formula & space group & method & V/N [Å^3/atom] \\
\hline
ZrAs2O7 & P21 & DFT (r2SCAN) & 16 \\
Hf2N2ICl & P-3m1, No. 164 & r²SCAN+D4 & 19 \\